First-principles data

Na3Sr3Sb2As (P-62m) / r2SCAN+rVV10 / mean Bader charge (Na): 0.77 e / mean Bader charge (Sr): 1.38 e / mean Bader charge (Sb): -2.13 e / mean Bader charge (As): -2.18 e
La2RhGa10 (I4/mmm) / r²SCAN / mean Bader charge (La): 1.45 e / mean Bader charge (Rh): -1.06 e / mean Bader charge (Ga): -0.19 e
Tl3Bi2NpSe6 (C2/m) / r2SCAN+rVV10 / mean Bader charge (Tl): 0.55 e / mean Bader charge (Bi): 1.14 e / mean Bader charge (Np): 1.78 e / mean Bader charge (Se): -0.96 e
CaAl2GeO6 (C2/c) / r²SCAN / mean Bader charge (Ca): 1.64 e / mean Bader charge (Al): 2.58 e / mean Bader charge (Ge): 2.47 e / mean Bader charge (O): -1.55 e
C12H18CdN10O10P2 (P-1) / r2SCAN+rVV10 / mean Bader charge (Cd): 1.41 e / mean Bader charge (C): 0.35 e / mean Bader charge (P): 3.87 e / mean Bader charge (O): -1.46 e / mean Bader charge (N): -0.62 e / mean Bader charge (H): 0.42 e
CuNb2Te4 (P3m1) / r2SCAN+rVV10 / mean Bader charge (Cu): 0.19 e / mean Bader charge (Nb): 1.15 e / mean Bader charge (Te): -0.62 e
C6HN2OS4 (Fdd2) / r2SCAN+rVV10 / mean Bader charge (C): 0.29 e / mean Bader charge (H): 0.07 e / mean Bader charge (O): -1.18 e / mean Bader charge (N): -1.34 e / mean Bader charge (S): 0.52 e
Sr3Zn3Si2 (Cmcm) / r²SCAN / mean Bader charge (Sr): 1.35 e / mean Bader charge (Zn): -0.53 e / mean Bader charge (Si): -1.24 e
Zr5SnGe2 (I4/mcm) / r²SCAN / mean Bader charge (Zr): 1.06 e / mean Bader charge (Sn): -1.91 e / mean Bader charge (Ge): -1.70 e
SrMg3Cl8 (R-3m) / r2SCAN+rVV10 / mean Bader charge (Sr): 1.64 e / mean Bader charge (Mg): 1.74 e / mean Bader charge (Cl): -0.86 e
Ta4CoAs (I422) / r²SCAN / mean Bader charge (Ta): 0.68 e / mean Bader charge (Co): -1.20 e / mean Bader charge (As): -1.51 e
Ba3SrCu (P21/m) / r²SCAN / mean Bader charge (Ba): 0.42 e / mean Bader charge (Sr): -0.21 e / mean Bader charge (Cu): -1.04 e
In2ZrBr6 (P21/c) / r2SCAN+rVV10 / mean Bader charge (In): 0.78 e / mean Bader charge (Zr): 2.25 e / mean Bader charge (Br): -0.64 e
Cs2BiGaBr6 (I4/m) / r2SCAN+rVV10 / mean Bader charge (Cs): 0.88 e / mean Bader charge (Bi): 1.43 e / mean Bader charge (Ga): 0.74 e / mean Bader charge (Br): -0.65 e
Y5Sn3 (P63/mcm) / r²SCAN / mean Bader charge (Y): 1.36 e / mean Bader charge (Sn): -2.26 e
LaMgNi2Ge2 (P-3m1) / r²SCAN / mean Bader charge (La): 1.50 e / mean Bader charge (Mg): 1.60 e / mean Bader charge (Ni): -0.66 e / mean Bader charge (Ge): -0.89 e
Sc2MgIn5 (Pbam) / r²SCAN / mean Bader charge (Sc): 1.34 e / mean Bader charge (Mg): 1.44 e / mean Bader charge (In): -0.83 e
GdHg (Pm-3m) / r²SCAN / mean Bader charge (Gd): 1.35 e / mean Bader charge (Hg): -1.35 e
KFe2Cl6 (P-1) / r2SCAN+U+rVV10 / mean Bader charge (K): 0.89 e / mean Bader charge (Fe): 1.50 e / mean Bader charge (Cl): -0.65 e
Y8InS4 (I4/m) / r2SCAN+rVV10 / mean Bader charge (Y): 1.14 e / mean Bader charge (In): -2.14 e / mean Bader charge (S): -1.75 e
C10H6N2O4S2 (P21/c) / r2SCAN+rVV10 / mean Bader charge (C): 0.62 e / mean Bader charge (H): 0.07 e / mean Bader charge (O): -1.20 e / mean Bader charge (N): -1.30 e / mean Bader charge (S): 0.36 e
Ca2Co12Si7 (P-6) / r²SCAN / mean Bader charge (Ca): 1.35 e / mean Bader charge (Co): -0.37 e / mean Bader charge (Si): 0.25 e
CsVF6 (R-3m) / r²SCAN / mean Bader charge (Cs): 0.97 e / mean Bader charge (V): 2.63 e / mean Bader charge (F): -0.60 e
Ca2Pd2Bi (Immm) / r²SCAN / mean Bader charge (Ca): 1.39 e / mean Bader charge (Pd): -1.02 e / mean Bader charge (Bi): -0.74 e